At the HSE06 level, an Au2RhY(100) slab (I-4m2, #119) (d_slab = 8.3 Å) (remark: doubtful: it includes the strain energy of another functional's geometry) shows a surface formation energy of 1.31 J/m².
According to AM05, Cs(K) (next to 4 Bi, 1 K and 6 Na) in Bi2Na3K3 (P3m1, #156) (1-in-12 replacement) (remark: doubtful: it includes the strain energy of another functional's geometry) has an energy of substitution of 0.27 eV.
According to HSE06, RuCuAl2 (Fm-3m) (remark: doubtful: it includes the strain energy of another functional's geometry) has a formation energy per atom of -0.53 eV/atom.
According to PET-OMAD-S (machine-learned potential), neutral V(Ge) (site 1 of 5) in SnGe11 (C222, #21) (supercell of 24 atoms, under tin-rich conditions) has a formation energy E_f of 2.22 eV.
At the EAM (force field) level, Cu7Ni2 (P-31m, #162) shows a bulk elastic modulus of 148 GPa.
According to r2SCAN, neutral Ti(Ta) in SnTaTi2 (P4_2/mmc, #131) (calculated in a cell of 32 atoms) has a N(E) within ~0.4 eV of EF of 1.329 states/eV per atom.
According to HSE06, Zn7MgS7Te (P1, #1) has a calculated width of the largest electronic gap close to EF of 2.127 eV and a calculated energy gap between occupied and unoccupied states of 2.127 eV.
According to WC, Zn2MnN3 (Cmc2_1, #36) (remark: not the ground state) has a total magnetic moment per atom of 0.30 μB/atom.